| Compound | Symmetry | Case | Theory | Density of states within about 0.2 eV of the Fermi level [states/eV per atom] |
|---|---|---|---|---|
| Cu4Zn4Al | I4/mmm | - | PBEsol | 0.228 |
| YNi4P2(001) slab | P42/mnm | 7.1 Å thick | r2SCAN | 0.895 |
| HfNi6Si6(10-11) slab | P6/mmm | 11.1 Å thick | r2SCAN | 0.543 |
| La2BiS(11-20) slab | R-3m | 10.9 Å thick | SOGGA | 0.478 |